DFT results

compound  system  method  remark  result
individual Mg atom on a free-standing 1H-WSe2 monolayer in which O occupies one Se site of the upper Se plane  at the highest point of the minimum-energy path through the sheet  r2SCAN+rVV10  -  height above the sheet's mid-plane -2.69 Å; Bader charge of Mg 1.61 e; Hirshfeld moment of Mg 0.00 μB; net spin moment 0 μB; shortest Mg-Se distance 2.37 Å; shortest Mg-W distance 3.13 Å
lone titanium atom on a free-standing one-layer InSe membrane with one missing Se atom in the top face  landing site for approach from below  r2SCAN+rVV10  this method missed its lab check  height above the sheet's mid-plane -3.15 Å
lone silver atom on a free-standing one-layer 1T-HfSe2 membrane with one missing Se atom in the top face  relaxed adsorption geometry, approach from above  r2SCAN+rVV10  this method missed its lab check  height above the sheet's mid-plane 1.67 Å
one W atom on a substrate-free 1H-MoS2 single layer with an isolated S vacancy in the upper atomic plane of S  relaxed adsorption geometry, approach from above  r2SCAN+rVV10  this method missed its lab check  height above the sheet's mid-plane 1.89 Å
individual Ca atom on a free-standing 1H-MoS2 monolayer in which O occupies one S site of the upper S plane  landing site for approach from below  r2SCAN+rVV10  this method missed its lab check  height above the sheet's mid-plane -3.37 Å
one Ag atom on free-standing monolayer 1H-MoS2 with one S vacancy in the upper face  where it lands from above  r2SCAN+rVV10  this method missed its lab check  height above the sheet's mid-plane 2.11 Å
one Sr atom on unsupported monolayer h-BN with one missing N atom  landing site for approach from below  r2SCAN+rVV10  this method missed its lab check  height above the sheet's mid-plane -2.48 Å
one Al atom on a substrate-free 1H-WS2 single layer with an isolated S vacancy in the upper atomic plane of S  relaxed adsorption geometry, approach from above  r2SCAN+rVV10  this method missed its lab check  height above the sheet's mid-plane 2.02 Å
one Zr atom on free-standing monolayer 1H-TaS2 with one S vacancy in the upper face  where it lands from below  rev-vdW-DF2  the same calculation in r2SCAN+rVV10 missed its lab check  height above the sheet's mid-plane -2.54 Å
one Li atom on free-standing monolayer 1H-WSe2 with O in place of one Se of the upper face  at the transition state for passing through  r2SCAN+rVV10  -  height above the sheet's mid-plane -0.29 Å; Bader charge of Li 0.80 e; Hirshfeld moment of Li 0.03 μB; net spin moment 1 μB; shortest Li-W distance 2.23 Å; shortest Li-Se distance 2.30 Å
one Ir atom on a substrate-free 1H-NbS2 single layer with an isolated S vacancy in the upper atomic plane of S  relaxed adsorption geometry, approach from above  rev-vdW-DF2  the same calculation in r2SCAN+rVV10 missed its lab check  height above the sheet's mid-plane 1.56 Å
single Cu atom on free-standing monolayer 1H-WSe2 with a single W vacancy  at the highest point of the minimum-energy path through the sheet  r2SCAN+rVV10  -  height above the sheet's mid-plane 0.05 Å; Bader charge of Cu 0.55 e; Hirshfeld moment of Cu 0.37 μB; net spin moment 3 μB; shortest Cu-Se distance 2.42 Å; shortest Cu-W distance 3.12 Å
one Bi atom on a substrate-free 1H-WS2 single layer with an isolated S vacancy in the upper atomic plane of S  relaxed adsorption geometry, approach from above  r2SCAN+rVV10  this method missed its lab check  height above the sheet's mid-plane 2.20 Å
one Na adatom on free-standing monolayer h-BN with a Stone-Wales defect  relaxed adsorption geometry, approach from above  r2SCAN+rVV10  this method missed its lab check; the atom heals the defect  height above the sheet's mid-plane 3.62 Å
one Bi atom on free-standing monolayer GaSe with one Se vacancy in the upper face  at the transition state for passing through  r2SCAN+rVV10  -  height above the sheet's mid-plane -0.91 Å; Bader charge of Bi 0.70 e; Hirshfeld moment of Bi 0.24 μB; net spin moment 1 μB; shortest Bi-Ga distance 2.73 Å; shortest Bi-Se distance 2.73 Å
individual Li atom on a free-standing 1H-WS2 monolayer in which O occupies one S site of the upper S plane  landing site for approach from below  r2SCAN+rVV10  this method missed its lab check  height above the sheet's mid-plane -3.06 Å
lone vanadium atom on a free-standing one-layer 1T-PtSe2 membrane with one missing Se atom in the top face  relaxed adsorption geometry, approach from above  r2SCAN+rVV10  this method missed its lab check  height above the sheet's mid-plane 1.03 Å
individual W atom on a free-standing 1H-MoSe2 monolayer in which O occupies one Se site of the upper Se plane  landing site for approach from below  r2SCAN+rVV10  this method missed its lab check  height above the sheet's mid-plane -3.16 Å
one Ru atom on free-standing monolayer 1H-WSe2 with a vacancy of one W and three of its Se neighbours (cut from the upper face)  where it lands from below  r2SCAN+rVV10  this method missed its lab check  height above the sheet's mid-plane -0.20 Å
one Cu atom on a substrate-free 1H-MoS2 single layer with an isolated S vacancy in the upper atomic plane of S  landing site for approach from below  r2SCAN+rVV10  this method missed its lab check  height above the sheet's mid-plane -2.69 Å
lone cobalt atom on a free-standing one-layer 1T-PtS2 membrane with one missing S atom in the top face  relaxed adsorption geometry, approach from above  r2SCAN+rVV10  this method missed its lab check  height above the sheet's mid-plane 1.26 Å
one K atom on free-standing monolayer 1H-MoS2 with a vacancy of one Mo and three of its S neighbours (cut from the upper face)  where it lands from above  r2SCAN+rVV10  this method missed its lab check  height above the sheet's mid-plane 3.05 Å
one Au atom on free-standing monolayer 1H-WSe2 with O in place of one Se of the upper face  at the transition state for passing through  r2SCAN+rVV10  -  height above the sheet's mid-plane -0.71 Å; Bader charge of Au -0.30 e; Hirshfeld moment of Au 0.04 μB; net spin moment 1 μB; shortest Au-Se distance 2.38 Å; shortest Au-W distance 2.50 Å
one Mg atom on free-standing monolayer GaSe with one Se vacancy in the upper face  where it lands from above  r2SCAN+rVV10  this method missed its lab check  height above the sheet's mid-plane 2.98 Å